Computed values

formula & symmetry & functional & remark & enthalpy of mixing ΔH$_{mix}$ from the P21/c end members Sn$_3$Cl$_8$ and Ge$_3$Cl$_8$ [meV atom⁻¹] \\
\hline
Sn2GeCl8 & P21/c & r²SCAN & doubtful: it includes the strain energy of another functional's geometry & 25.03 \\